Simulation summary

PBEsol + non-self-consistent spin-orbit coupling on rescaled r2SCAN geometries run on PtAl2 in Fm-3m, unsupported Ø 1.46 nm nanowire with [110] axial orientation, made, 41 atoms per repeat, as Al27Pt14 finished: density of states at the Fermi level = 0.317 states/(eV atom)
DD-PBE0 on HSE06 geometries run on monoclinic HfO2 in P21/c, Sn on Hf's site next to interstitial N, charge 0, spin 1/2, about C1 symmetry, nucleus: N with 1 O at 1.32 Å, 1 Sn at 2.09 Å and 2 Hf at 2.25 to 2.41 Å, part of the defect and with the most spin (remark: the sign means little, as η is near 1) finished: ¹⁴N nuclear quadrupole coupling constant = 3.92 MHz
transition-state theory on rev-vdW-DF2//r2SCAN+rVV10 run on bixbyite-structure Y2O3(111) surface hydroxylated with 3.1 bridge-bonded OH per nm², reaction O-Y(MeCp)2* + H2O → O-Y(MeCp)(OH)* + MeCpH (co-reactant's ligand exchange; following O-H* + Y(MeCp)3 → O-Y(MeCp)2* + MeCpH; the grafted Y is bonded to one O and one OH of the surface), 1.94 nm² cell (remark: r2SCAN+rVV10 missed its lab check on barriers; the barrier may be largely the molecule's release from another site; the products lie above the transition state) finished: log10 k (s⁻¹) for barrier crossing from the adsorbed state, 400 °C = 7.1
r²SCAN run on amorphous ternary oxide containing gallium and zinc in a mole ratio of 1 to 1, O atom (bonded to 1 Ga and 2 Zn; 2.60 Å from the defect) at interstitial H (charge -1; as a hydroxyl; nearest metals Zn at 2.4 Å, Zn at 2.5 Å, Ga at 2.6 Å, Ga at 2.7 Å and Zn at 2.7 Å) (remark: not checked against measurements; a learned potential made the glass; metals trap two of the electrons; includes a lasting rearrangement of the glass; without the cell's charged background, about 0.2 eV higher per unit of positive charge; with the core hole its sign may differ) finished: initial-state chemical shift of the O 1s binding energy from its mean in the defect-free film = -0.71 eV, defect-induced initial-state shift in the O 1s binding energy of the same atom = -0.75 eV
DD-PBE0 on HSE06 geometries run on quartz (SiO2) in P3221, Ge(Si)-Ga(Si) associate, charge 0, spin 1/2, about C1 symmetry, nucleus: O with 1 Ge at 1.81 Å and 1 Ga at 2.01 Å, with the most spin (remark: HSE06, which gave the structure, may spread the hole too far) finished: ¹⁷O isotropic hyperfine coupling constant = -62.3 MHz, electron–nuclear dipolar coupling constant T for ¹⁷O (A∥ = A_iso + 2T) = -139 MHz, ¹⁷O nuclear quadrupole coupling e²Qq/h = -14.6 MHz, net spin within the atom's Voronoi cell = 0.957 electrons
HSE06+D3(BJ) run on extra hydrogen atom in an interstitial position near the boundary between Al2O3 (amorphous) and MoS2 (monolayer), 5.7 Å into the amorphous Al2O3 from interface 2, bonded to 1 O at charge +1, bonded to 2 Al at charge -1 (remark: one site in one model; its depth differs with its charge; this method missed its lab check) finished: defect effective U parameter centered on charge state 0 = -4.21 eV
r2SCAN+rVV10 run on amorphous Al2O3 surface with 7.2 fluorine atoms per square nanometer, etch step HCl(g) → Cl (on 1 Al) + H (on 1 O), with the surface's O-Al and O-Al parted (HCl splitting its H-Cl bond, starting over Al and O), 1.11 nm² cell (remark: not checked against measurements; a surface atom is also pulled from its site; one patch of a glass that a learned potential made; the surface is metastable, as it has a lower form) finished: relative energy of the product (separated reactants = 0) = -1.15 eV
binary-encounter-Bethe (BEB) theory on G0W0 levels//ωB97X-D3(BJ) run on gaseous SiH2(OtBu), name: (tert-butoxo)dihydridosilicon (remark: not checked against measurements) finished: 70 eV total electron ionisation (EI) cross-section = 17.2 Å², 100 eV total electron ionisation (EI) cross-section = 16.7 Å², 200 eV total electron ionisation (EI) cross-section = 13.2 Å², 500 eV total electron ionisation (EI) cross-section = 7.67 Å², 1000 eV total electron ionisation (EI) cross-section = 4.63 Å²
r2SCAN+rVV10 on r2SCAN geometries run on pristine Al(110) after an uptake of 8.9 F atoms nm⁻², recoil ejection of AlF from the surface, kick along the outward normal to the group AlF as a whole with ligands that it shared with its neighbours, which has 7 Al-Al and 1 F-Al bonds to the surface and whose Al lies 4.31 Å below the highest atom, 0.90 nm² cell at 0 K (remark: the same calculation in r2SCAN missed its lab check on differences between elements' cohesive energies) finished: unrelaxed removal energy of neutral AlF (all atoms fixed) = 4.77 eV
HSE run on bixbyite In2O3 in Ia-3, Mo on In's site next to Zn on In's site, in its lowest form at each charge (remark: the supercell may bias an open shell's anisotropy; not checked against measurements) finished: lowest (most negative or least positive) strain derivative of the formation energy among defect orientations, (001) biaxial tension, charge state +1, Fermi level at the valence band maximum = 50 meV/%, maximum dE_f/dε over defect orientations for biaxial tensile strain in the (001) plane, q = +1, E_F at the VBM = 78 meV/%, lowest slope of formation energy vs. tensile strain among defect orientations, uniaxial stress along [110], charge +1, Fermi level at the valence band maximum = 6 meV/%, upper limit over orientations of the formation energy vs. tensile strain slope, uniaxial stress along [110], charge +1, Fermi energy at the valence band edge = 37 meV/%
RPBE ΔSCF on r2SCAN+rVV10 geometries run on pristine copper (111) substrate, C atom (bonded to 3 F and I) of intact adsorbed CF3I, coverage 1.14 per nm² (remark: its lab check passed, but had no case like this) finished: C 1s binding energy (referenced to the Fermi level, calibrated to one measured line) = 289.43 eV
optB88-vdW//rev-vdW-DF2 run on decomposition of HF* to F* and H* on the (110) surface of Mo3Si, Si-terminated and precovered with 8.9 F per nm², 1.35 nm² cell (remark: the same calculation in rev-vdW-DF2 missed its lab check on clean surfaces' barriers; the surface itself rearranges; it binds differently on the clean surface) finished: ΔΔE_TS (covered − clean, each vs. gas phase) = -0.07 eV